| formula | system | theory | remark | result |
|---|---|---|---|---|
| gas-phase ligand exchange Hf(N(CH3)2)4 + Zn(C2H5)2 → Hf(N(CH3)2)3(C2H5) + Zn(N(CH3)2)(C2H5) | - | PBE0-D3(BJ)//ωB97X-D3(BJ) | not checked against measurements | enthalpy change from reactants to products at 298 K 70.7 kJ/mol |
| homogeneous gas-phase protolytic reaction between Al(CH3)I2 and HI producing AlI3 and CH4 | - | PW6B95-D3(BJ)//ωB97X-D3(BJ) | - | enthalpy change from reactants to products at 298 K -136.8 kJ/mol |
| oxidative addition reaction Rh(acac)(g) + HF(g) → RhH(acac)F(g) | acac: acetylacetonate | CCSD(T)//ωB97X-D3(BJ) | the same calculation in ωB97M-V missed its lab check on transition metals' reaction enthalpies; a ground state's spin is unsure | enthalpy change from reactants to products at 298 K -94.8 kJ/mol |
| vapor-phase conversion of SiH(CH3)3 and SiH3N(CH3)2 into SiH(CH3)2(N(CH3)2) and SiH3CH3 via exchange of ligands | - | ωB97M-V//ωB97X-D3(BJ) | not checked against measurements | enthalpy change from reactants to products at 298 K -6.4 kJ/mol; ΔG_rxn (100 °C, 1 bar) -5.6 kJ/mol; ΔG_rxn (200 °C, 1 bar) -5.0 kJ/mol; ΔG_rxn (300 °C, 1 bar) -4.3 kJ/mol; ΔG_rxn (400 °C, 1 bar) -3.5 kJ/mol |
| gas-phase protolysis Ru(Me-amd)2(CO)2 + N2H4 → Ru(Me-amd)(NH2NH)(CO)2 + HMe-amd | HMe-amd: N,N'-dimethylacetamidine, Me-amd: N,N'-dimethylacetamidinate | r2SCAN-D4//ωB97X-D3(BJ) | the same calculation in ωB97M-V missed its lab check on transition metals' reaction enthalpies | enthalpy change from reactants to products at 298 K 42.9 kJ/mol |
| the gas-phase protolysis NiCp(NO) + HCOOH → Ni(HCOO)(NO) + CpH | - | ωB97M-V//ωB97X-D3(BJ) | this method missed its lab check on transition metals' reaction enthalpies; spin-contaminated | enthalpy change from reactants to products at 298 K 55.1 kJ/mol; ΔG_rxn (100 °C, 1 bar) 47.2 kJ/mol; ΔG_rxn (200 °C, 1 bar) 45.1 kJ/mol; ΔG_rxn (300 °C, 1 bar) 43.0 kJ/mol; ΔG_rxn (400 °C, 1 bar) 41.0 kJ/mol |
| gas-phase ligand-exchange reaction MoF5 + BCl3 → MoClF4 + BCl2F | - | PBE0-D3(BJ)//ωB97X-D3(BJ) | not checked against measurements | enthalpy change from reactants to products at 298 K -63.4 kJ/mol |
| homogeneous gas-phase protolytic reaction between SiCl(CH3)(OH)2 and H2O producing SiCl(OH)3 and CH4 | - | CCSD(T)//ωB97X-D3(BJ) | - | enthalpy change from reactants to products at 298 K -105.0 kJ/mol |